Calculated properties

ordinary-density a-SiO₂ constructed with a bond-switching algorithm, reaction Si-O + HCl → Si-Cl + H-O of one molecule with one Si-O bond, attack on Si bonded to 4 O, cleaving one typical 1.61 Å bond to O that bridges 2 Si at 146° by r2SCAN+rVV10 (remark: barely checked against measurements; the glass is a bond-switching model; probably about 0.2 eV too low, to judge by coupled cluster on molecules; the attacked bond doesn't fully break) => E(TS) − E(free molecule) − E(empty glass) 1.77 eV, activation energy E_a from the lowest-energy pre-reaction state at the bond 1.10 eV
ZrSiO₄ glass, reaction Si-O + H2 → Si-H + H-O of one molecule with one Si-O bond, one site chosen for a low-lying TS, bond length 1.61 Å, attacked Si neighbors: 4 O, leaving O neighbors: 1 Si + 1 Zr, Si–O–Zr angle: 126° by r2SCAN+rVV10 (remark: barely checked against measurements; a learned potential made the glass; other bonds change too; probably about 0.2 eV too low, to judge by coupled cluster on molecules; the search is unsure in glasses with a metal; the attacked bond doesn't fully break) => E(TS) − E(free molecule) − E(empty glass) 1.34 eV, activation energy E_a from the lowest-energy pre-reaction state at the bond 1.36 eV